MACE-MPA-0 (machine-learned potential) run on monoclinic ordered HgS₀.₅Te₀.₂₅Se₀.₂₅ (#6) finished: bulk modulus = 39 GPa
MACE-MPA-0 (machine-learned potential) run on Mg2SnSiO6 (R3) finished: bulk modulus = 155 GPa
DFT (PBEsol) run on orthorhombic LuAlTa₂O₈ (#71) finished: bulk modulus = 199 GPa
SevenNet-l3i5 (machine-learned potential) run on GaAl5N6 (P31m) finished: bulk modulus = 192 GPa
MACE-MPA-0 (machine-learned potential) run on monoclinic Cd₆ZnTe₇ (#8) finished: bulk modulus = 35 GPa
DFT (PBEsol) run on tetragonal ordered MgSi₀.₅Ge₀.₅P₂ (#82) finished: bulk modulus = 72 GPa
DFT (PBE) run on CaMgRb2F6 (Fm-3m) finished: bulk modulus = 55 GPa
PET-OMAD-S (machine-learned potential) run on monoclinic SnSi₄Ge₂C₃ (#8) finished: bulk modulus = 126 GPa
DFT (PBE) run on orthorhombic LaSeBr (#62) finished: bulk modulus = 36 GPa
SevenNet-0 (machine-learned potential) run on tetragonal Fe₃CoPdNi (#99) finished: bulk modulus = 103 GPa
PET-OMat-S (machine-learned potential) run on trigonal ordered PtS₀.₅Se₀.₅Te (#156) finished: bulk modulus = 49 GPa
DFT (PBEsol) run on cubic Ag₃Pt (#221) finished: bulk modulus = 153 GPa
PET-OMat-S (machine-learned potential) run on rhombohedral ordered Sn₀.₃₇₅Ge₀.₁₂₅Si₀.₅C (#160) finished: bulk modulus = 162 GPa
DFT (PBEsol) run on cubic HfCoSi (#216) finished: bulk modulus = 166 GPa
PET-OMat-S (machine-learned potential) run on trigonal Co₂NiCu₂ (#156) finished: bulk modulus = 168 GPa
MACE-MPA-0 (machine-learned potential) run on monoclinic ordered Hf₀.₅Ti₀.₅Nb₂MnP₂ (#6) finished: bulk modulus = 167 GPa